Calculated properties

HSE06+rVV10 on r2SCAN+rVV10 geometries gives Ta adatom on freestanding h-BN monolayer with one missing hexagonal ring (six atoms) (adsorption site, 66-atom periodic sheet) a HOMO level, with the atom-side vacuum level as zero of -5.24 eV and a lowest unoccupied level relative to vacuum on the atom side of -3.20 eV.
r2SCAN gives interstitial C at the 90° Shockley partial in Si (Fd-3m) (Burgers vector 1/6⟨112⟩, line along ⟨110⟩, glide plane (111), core structure: glide set, with the double-period reconstruction, one defect per 15.4 Å of line) a nearest-neighbor distance of C in bulk, q = 0 of 1.73 Å, a q_Löwdin(C), bulk, defect charge 0 of -1.02 e and a V_rel in bulk (charge state 0) of 7.9 Å3.
one-shot HSE06 on r2SCAN+rVV10 orbitals and geometries gives a free-standing rutile (P42/mnm) TiO2(001) slab with 10 cation layers (2×2 lateral supercell (A = 84 Å²), top and bottom surfaces each carrying 4 HCl) (remark: this method missed its lab check; sensitive to the arrangement of H; the k-mesh can miss a band edge) a mean bulk-based ionization potential (IP) of the top and bottom surfaces of 8.69 eV.
HSE06-D3(BJ)//r2SCAN+rVV10 predicts that the reaction Cl* + H* → HCl(g) (recombinative desorption) at the two atoms of one dimer (Ge-Cl and Ge-H) on otherwise clean Si(001)-2×1, with its top three layers of Ge (surface cell area 2.36 nm²) (remark: r2SCAN+rVV10 missed its lab check on barriers) has a ΔE‡ of 1.91 eV and a reverse barrier from the adsorbed products of 0.06 eV.
ωB97M-V/SMD//B3LYP-D4 predicts that the aqueous cleavage of the Si-F bond of Si(OH)3-F by water (helped by NH4⁺) (3 additional explicit water molecules, 1 M etchant, associative mechanism) (remark: this method missed its lab check) has a ΔE_elec of the reactant complex vs. separated reactants of -51.0 kJ mol⁻¹, an electronic energy of the first saddle point (Si–O bond formation) measured from the separated reactants of -22.1 kJ mol⁻¹, an electronic energy of the first intermediate (adduct) relative to the separated reactants of -37.8 kJ mol⁻¹, a TS2 electronic energy (H transfer, vs. free reactants) of -19.6 kJ mol⁻¹, an electronic energy ΔE of intermediate 2 (adduct) referenced to the free reactants of -21.1 kJ mol⁻¹ and an electronic energy of the third transition state relative to the separated reactants (Si-F breaks and 2 H transfers) of 5.6 kJ/mol.
binary-encounter-Bethe (BEB) theory on Hartree-Fock orbitals with an ωB97M-V threshold predicts that gaseous [CuF]2 (name: copper monofluoride dimer) (remark: not checked against measurements; its ionization threshold is unsure; Hartree-Fock's electronic state may differ from DFT's) has an electron-impact TICS at 10 eV of 0.0290 Å², an electron-impact TICS at 12 eV of 0.115 Å², an electron-impact TICS at 15 eV of 0.432 Å², an electron-impact TICS at 20 eV of 1.65 Å², an electron-impact TICS at 30 eV of 3.79 Å² and an electron-impact TICS at 50 eV of 6.14 Å².
optB88-vdW//rev-vdW-DF2 predicts that dissociation of adsorbed CH3CHCH2 into adsorbed CH3CHCH and an adsorbed H atom on Al-terminated γ-TiAl(110) (remark: the same calculation in rev-vdW-DF2 missed its lab check) has an activation energy from the adsorbed reactant of 0.65 eV and an energy of the activated complex relative to the reactant in the gas phase of 0.20 eV.
LAK on r2SCAN geometries gives a Ga atom (bonded to 5 O; 3.42 Å from the defect) at an O vacancy (charge +2; the missing O was bonded to 2 In and 2 Ga; nearest metals Ga at 2.2 Å, In at 2.3 Å, In at 2.5 Å, Ga at 2.8 Å and Zn at 3.3 Å) in amorphous multicomponent oxide with In, Ga and Zn cations in a mole ratio of 4:1:1 (remark: such values missed their lab check; a learned potential made the glass; includes a lasting rearrangement of the glass; the sign means little, as η is near 1) a ⁷¹Ga NMR quadrupolar coupling parameter C_Q of 17.1 MHz.
r2SCAN+rVV10 gives wurtzite-structure AlN with an overall cation-site La fraction of 8.33% and the dopants placed only in every other basal plane (homogeneous ferroelectric switching via the layered hexagonal (h-BN-like) state, Al44La4N48 supercell, zero external stress) a transition-state volume per cation of 21.26 Å3, a saddle-point c/a ratio of 1.244 and a theoretical bandgap (at the transition state) of 2.4 eV.
r2SCAN molecular dynamics predicts that one impact of a neutral 8 eV He atom on clean W(100) (incident along the normal, on a line that passes 1.16 Å from W at the top and 1.63 Å from W at the top, slab at 0 K) (remark: one trajectory, not a mean) has a kinetic energy of the remaining atoms at the end of the simulation (109 fs) of 0.20 eV, a net potential energy gained by the end of the 109 fs simulation of 0.64 eV and a heat carried away to the surrounding material via damping during the entire 109 fs simulation of 0.04 eV.
r2SCAN on r2SCAN+rVV10 geometries predicts that a B atom (bonded to 3 H, and to O of the surface) of intact adsorbed BH3 on am-SiO2 with a surface OH concentration of 4.1 per nm² (adsorbed at a surface density of 0.69 × 10¹⁴ per cm²) (remark: one small patch, and a learned potential made the glass; the surface is metastable, as it has a lower form; at best metastable, as a reacted form is lower) has a B Bader charge (ground state) of 1.88 e, a QTAIM charge of B in the presence of the core hole, including the hole's charge of 0.23 e and a gain in QTAIM electron population of the adsorbate due to the core hole (exaggerates the charge transfer) of 0.33.
transition-state theory on rev-vdW-DF2//r2SCAN+rVV10 (no better than guessing on published processes) gives the initial uptake of GeH4 with no inhibitor on bare Si(100), with buckled dimers (p(2×2)) versus methylated amorphous SiO2 (a model of SiOCH), with 2.8 Si-CH3 and 1.4 OH per nm² (precursor pressure of 10 Pa) (remark: this method missed its lab check on sticking probabilities; first steps on ideal surfaces, not a film's selectivity; one patch of a glass that a learned potential made; the slab may have a lower form; this approach missed its lab check on selectivity; uptake on bare Si may be too low) a common logarithm of the uptake rate on bare Si normalized to that on SiOCH at 400 °C of 12.3, a common logarithm of the uptake rate on bare Si normalized to that on SiOCH at 500 °C of 10.6 and a common logarithm of the uptake rate on bare Si normalized to that on SiOCH at 600 °C of 8.5.
rev-vdW-DF2//r2SCAN+rVV10 gives HBr on the fluorinated (111) surface of bixbyite Y2O3 carrying 3.1 bridging F atoms per nm² (coverage 0.52 per nm², reacted: split into Br (on Y) and H (on O), 1 Br-H bond opened) (remark: not checked against measurements; other products may be lower) an E_ads for reactive adsorption from the gas phase (negative if exothermic) of -2.57 eV.
r2SCAN+rVV10//rev-vdW-DF2 gives the reaction AlH2(dmap)* → AlH2* + dmap* on Cu(111) (dmap: 1-dimethylamino-2-propoxide) (remark: this method puts whole depositions too far uphill) a Δ_rE for separately adsorbed species of 1.14 eV.
LAK on r2SCAN geometries gives an O atom (bonded to 3 In; 2.87 Å from the defect) at an O vacancy (charge +2; the missing O was bonded to 3 In; nearest metals In at 2.2 Å, In at 2.4 Å, In at 2.6 Å, In at 3.2 Å and In at 3.6 Å) in amorphous In2O3 (a-In2O3) (remark: such values missed their lab check; a learned potential made the glass) a ¹⁷O quadrupole coupling C_Q (eQV_zz/h) of 4.73 MHz.
PBEsol (partly with r2SCAN force constants) + T-matrix and Boltzmann transport gives vanadium at the Al position in wurtzite aluminium nitride (q = +2, defect density 1×10²⁰ cm⁻³, without phonon-carrier scattering, orientational average) (remark: the same calculation in r2SCAN missed its lab check on dopants that give free carriers; the defect's scattering is probably a little low) a κ_ph at 300 K for a 20 nm phonon-boundary scattering length of 28.7 W m⁻¹ K⁻¹, a κ_ph at 300 K for a 100 nm phonon-boundary scattering length of 64.2 W m⁻¹ K⁻¹ and a κ_ph at 300 K for a 1000 nm phonon-boundary scattering length of 122 W m⁻¹ K⁻¹.
r2SCAN+rVV10 gives CO occupying one selenium site in suspended monolayer InSe (remark: such values missed their lab check) a (+1/+2) defect level above the top of the valence band of -0.38 eV, a (+1/+2) defect level below the bottom of the conduction band of 2.45 eV and a (+2/+1) transition level referenced to vacuum of -6.65 eV.
RPBE gives Σ5 [001](310) symmetric tilt grain boundary in fcc Rh (remark: the same calculation in r2SCAN missed its lab check) a specific grain boundary energy of 1.317 J/m².
r2SCAN + a Boltzmann size-effect model predicts that orthorhombic TaB (tantalum monoboride) (Cmcm, no. 63) ((111)-oriented single crystal, current in the (111) plane at 90° to [10-1], completely diffuse boundary scattering at the surfaces) (remark: not checked against measurements; its bulk resistivity comes from a calculation that missed its lab check) has a resistivity of a 5 nm wide square wire at 295 K of 31.8 μΩ cm, a resistivity of a 10 nm wide square wire at 295 K of 20.2 μΩ cm and a resistivity of a 20 nm wide square wire at 295 K of 14.1 μΩ cm.
PBEsol ΔSCF on r2SCAN+rVV10 geometries gives a surface Ti atom (bonded to 5 N, and to N of the adsorbate; 0.1 Å below the adsorbate-free surface's top heavy atom) beside intact adsorbed NMe3 on pristine TiN(100) (adsorbed at a surface density of 0.86 × 10¹⁴ per cm²) (remark: its lab check passed, but had no case like this) a Ti 2p3/2 core-level shift with respect to the substrate line of 0.15 eV.
ωB97X-D3(BJ) predicts that gaseous BrCN⁻ (doublet, anion of: cyanogen bromide) has a Br partial atomic charge (Hirshfeld) of -0.41 e, a C partial atomic charge (Hirshfeld) of -0.17 e, a N partial atomic charge (Hirshfeld) of -0.42 e, a Hirshfeld spin on Br of 0.58, a Hirshfeld spin on C of 0.41 and a Hirshfeld spin on N of 0.01.
HSE06 gives H_i in cubic MgO (magnesia) (Fm-3m, no. 225) (most stable geometry for each charge state) (remark: not checked against measurements) a relaxation volume in charge state -1 with the Fermi level at the valence band maximum of 11.3 Å3, a ΔV_rel (q = -1, E_F = E_C) of 1.0 Å3, a linear strain dependence of the formation energy under in-plane biaxial tension on (001), defect charge -1, Fermi level pinned at the valence band edge of -161 meV/% and a dE^f/dε under [110] uniaxial tension, charge state -1, E_F = E_V of -77 meV/%.
PBEsol on r2SCAN geometries gives Al on Ru's site at the top of the slip by [001] on (110) in RuAl (Pm-3m) (remark: not checked against measurements; the straight path's top, though a path that relaxes sideways is lower) a segregation energy at the site closest to the fault plane (negative = bound) of 0.056 eV and an E_seg at the most stable site near the fault, negative for binding of -0.017 eV.
ωB97X-D3(BJ) gives gaseous MoCl5(AsH3) (name: (arsine)pentachloromolybdenum) a Mo partial atomic charge (Hirshfeld) of 0.58 e, a Hirshfeld q_min(Cl) of -0.19 e, a maximum Hirshfeld atomic charge q_max(Cl) of -0.09 e, a Hirshfeld charge on the arsine ligand of 0.26 e, a Hirshfeld spin on Mo of 0.82 and a lowest Hirshfeld spin population on a single Cl atom of -0.01.
scalar-relativistic r2SCAN gives an isolated pair of neutral V and Cs atoms (lowest electronic state found, spin-unrestricted) a number of spin-up minus spin-down electrons with the atoms 0.3 Å apart of 0.00, a number of spin-up minus spin-down electrons with the atoms 0.35 Å apart of 2, a number of spin-up minus spin-down electrons with the atoms 0.4 Å apart of 4, a number of spin-up minus spin-down electrons with the atoms 0.45 Å apart of 2, a number of spin-up minus spin-down electrons with the atoms 0.5 Å apart of 2 and a number of spin-up minus spin-down electrons with the atoms 0.6 Å apart of 2.
r2SCAN predicts that an interstitial gallium impurity in amorphous hydrogenated carbon (a-C:H, 36% H) (lowest-energy site per supercell, averaged over supercells) (remark: not checked against measurements; the glass is a bond-switching model; charge or spin leaves the guest in some cells) has a (0/+1) defect level above the top of the valence band of 0.48 eV.
r2SCAN+rVV10 predicts that wz-Al0.75Sc0.25N with a cation-site In concentration of 12.5% (unstressed, disorder represented by a single Al30Sc12In6N48 quasirandom cell) has a cell volume normalised by the number of cation sites of 23.61 Å3, a c/a ratio of 1.564 and a ⟨u⟩ of 0.3887.
PBE0-D3(BJ)//ωB97X-D3(BJ) predicts that the gas-phase dissociative electron attachment e⁻ + YCl2(NCO) → YCl(NCO) + Cl⁻ (remark: not checked against measurements) has a minimum energy thermochemically required for the reaction at 0 K of 1.71 eV.
transition-state theory on optB88-vdW//r2SCAN+rVV10 predicts that bis(ethylcyclopentadienyl)ruthenium adsorbed on a full inhibitor layer of benzenethiol (bound by PhSH → C6H5* + S* + ½ H2; 1.9 per nm²), less one molecule per cell, on clean Ru(0001) (1.57 nm² surface unit cell) (remark: not checked against measurements; the inhibitors move aside, over an unknown barrier; with estimated vibrations) has an Arrhenius E_a for molecular desorption at 250 °C of 1.77 eV, a 150 °C rate constant for desorption as the intact molecule, as log10(k/s⁻¹) of -2.6, a 250 °C rate constant for desorption as the intact molecule, as log10(k/s⁻¹) of 1.4 and a 350 °C rate constant for desorption as the intact molecule, as log10(k/s⁻¹) of 4.1.
rev-vdW-DF2//r2SCAN+rVV10 predicts that the reaction Ge2H6(g) → GeH3* + GeH3* (dissociative adsorption) at the two atoms of one dimer (bare Ge and bare Ge) on (001)-(2×1) surface of Si0.75Ge0.25 strained to silicon (−1.0%), hydrogen-terminated away from the reaction site (surface cell area 2.36 nm²) (remark: not checked against measurements; one random arrangement of the alloy) has a precursor-state adsorption energy before reaction (negative = bound) of -0.49 eV and a ΔE_rxn from the separated reactants to the product, at the most favourable site found of -1.90 eV.
r2SCAN+rVV10 predicts that ZrO2, tetragonal, S.G. P42/nmc (on a (001) polar-phase template at +1% epitaxial strain, each phase in its own minimum-energy orientation) has an average Born effective charge of Zr of 5.41 e and an average Born effective charge of O of -2.71 e.
HSE06 on r2SCAN+rVV10 geometries gives an antiparallel bilayer of GaSe in AbbA CbbC stacking (sites labeled bottom to top, uppercase for anions and lowercase for cations) (remark: not checked against measurements) a theoretical bandgap of 2.5 eV.